DFT results

At the DFT (r2SCAN) level, Sb substituting for P (site 3 of 5) in Nb8As3P5 (Pmm2) (10% Sb) shows a lattice parameter a of 3.393 Å, a unit-cell parameter b of 3.423 Å, a c of 23.30 Å, an average distance from the dopant site to its 6 nearest neighbors of 2.676 Å and a relative change in volume per atom of 2.037 %. At the DFT (LDA) level, Zr2AuGe2 (P4/mbm) shows a lowest zone-center optical phonon frequency (negative if imaginary) of 33.74 cm⁻¹. At the hybrid DFT (HSE06) level, the (110) surface of barium vanadium sulfide (BaVS3) (#20) (17.2 Å thick film) (remark: doubtful: the result may have an error that comes from the set-up or the analysis) shows an ionization potential of 4.8 eV. According to mTASK, the (001) surface of K2TlBr3 (Immm) (7.0 Å film) has an ionization potential of 5.1 eV. According to hybrid DFT (HSE06), a neutral missing cobalt atom (site 7 of 7) in PdCo7Si2Ge2 (#6) (pure-element reservoirs, 24-atom supercell) (remark: doubtful: it includes the strain energy of another functional's geometry) has a defect formation enthalpy ΔH_f of 1.2 eV. According to HISS, the (100) surface of Ti2RuB2 (P4/mbm) (11.6 Å film) has a work function of 3.8 eV. At the DFT (r2SCAN) level, the (101) surface of TiAu4 intermetallic (#87) (13.5 Å thick film) shows a mean distance to the closest neighbouring atom of 2.750 Å, a slab thickness between the outermost nuclei of 12.88 Å and a shortest nearest-neighbor distance of 2.653 Å. At the DFT (PBEsol) level, arsenic substituting for antimony in yttrium copper antimonide (Y3Cu3Sb4) (#220) (substitution level 1/16) shows a substitution energy E_sub of -0.1 eV.